Simulation summary

[DFT-r2SCAN] Ta2Al3 (space group C2/m): real dielectric function ε_1(633 nm) = 4.4, imaginary part of the dielectric function at 633 nm = 22
[DFT-r2SCAN] Ca2Pd6Ge (space group R-3m): real dielectric function ε_1(633 nm) = -1.7, imaginary part of the dielectric function at 633 nm = 20